- amorphous InGaZnO$_{4}$ generated with a cooling rate of 270 K/ps, Zn atom (bonded to 4 O at 1.91 to 2.03 Å), pristine, quenched model 6: r²SCAN (remark: such values missed their lab check; a learned potential made the glass) C_Q (e²qQ/h) of ⁶⁷Zn 13.7 MHz, asymmetry parameter of the nuclear quadrupole interaction 0.69